Relaxed structures from a DFT study of the aqueous cleavage of the Ge-Si bond of GeH(SiH3)2-SiH3 (a cluster model of SiGe) by HF with H3O⁺; 3 further explicit waters, its parts already together

They can include metastable forms and fragments. Learned potentials proposed many of the starting structures.

The reactants' complex (1 F, 1 Ge, 20 H, 4 O and 3 Si atoms, charge +1, singlet), relaxed in B3LYP-D4 in a continuum of water:
29
pbc="F F F"
Si 1.663 2.962 0.717
Ge 1.081 1.557 -1.128
Si -1.153 0.749 -0.85
Si 1.309 2.729 -3.201
F -1.8 -1.531 3.098
O -2.815 -2.426 1.155
O 0.61 -0.814 2.657
O 1.339 -1.954 0.624
O -0.829 -3.084 -0.548
H 3.077 3.41 0.629
H 1.48 2.22 1.995
H 0.783 4.159 0.741
H 2.055 0.353 -1.145
H -1.42 -0.391 -1.767
H -2.115 1.839 -1.159
H -1.379 0.302 0.547
H 0.959 1.848 -4.346
H 0.398 3.903 -3.211
H 2.704 3.209 -3.382
H -0.35 -1.064 2.839
H -2.11 -2.668 0.494
H -2.265 -1.922 2.212
H -3.371 -1.756 0.722
H 0.642 0.152 2.533
H 0.935 -1.308 1.713
H 1.732 -1.321 -0.002
H 0.561 -2.358 0.155
H -0.991 -2.75 -1.446
H -0.732 -4.046 -0.647

The products' complex (1 F, 1 Ge, 20 H, 4 O and 3 Si atoms, charge +1, singlet), relaxed in B3LYP-D4 in a continuum of water:
29
pbc="F F F"
Si -0.595 -1.541 -1.181
Ge 0.415 0.481 -1.997
Si -0.518 1.588 -3.91
Si -2.849 1.626 0.517
F 0.091 1.714 -0.648
O 2.957 -0.614 0.838
O 1.565 -2.572 2.198
O -0.021 -0.462 3.039
O 1.308 1.15 1.602
H -2.064 -1.471 -1.36
H -0.259 -1.716 0.249
H -0.043 -2.665 -1.979
H 1.957 0.436 -1.981
H -0.182 0.796 -5.119
H 0.065 2.949 -4.011
H -1.989 1.673 -3.749
H -4.238 1.571 1.041
H -2.111 0.434 0.995
H -2.891 1.63 -0.964
H -2.194 2.859 1.015
H 0.689 0.559 2.193
H 2.884 -0.738 -0.123
H 2.536 -1.411 1.244
H 2.042 -3.091 2.866
H 1.108 -3.227 1.646
H -0.932 -0.58 2.722
H 0.451 -1.297 2.801
H 0.789 1.434 0.803
H 2.03 0.484 1.253

An intermediate (1 F, 1 Ge, 20 H, 4 O and 3 Si atoms, charge +1, singlet), relaxed in B3LYP-D4 in a continuum of water:
29
pbc="F F F"
Si -1.01 2.259 -2.272
Ge -2.08 0.491 -1.045
Si -2.835 0.6 1.233
Si -0.391 -2.056 -1.003
F 1.306 -0.202 -2.523
O 2.331 0.776 -0.588
O 0.999 -1.035 2.593
O 0.233 1.154 1.073
O 3.322 -1.173 1.035
H -0.749 1.794 -3.651
H -2.007 3.358 -2.273
H 0.224 2.674 -1.575
H -2.886 -0.483 -1.929
H -2.544 1.939 1.784
H -4.301 0.368 1.191
H -2.17 -0.481 1.991
H -0.53 -2.382 -2.429
H -1.429 -2.68 -0.158
H 0.96 -2.149 -0.43
H -0.667 -0.521 -0.856
H 0.217 1.962 1.607
H 2.781 0.058 -0.071
H 1.771 0.222 -1.701
H 1.15 -0.897 3.542
H 0.382 -1.783 2.544
H 1.566 1.033 -0.006
H 0.447 0.427 1.702
H 2.529 -1.233 1.616
H 3.38 -2.038 0.601
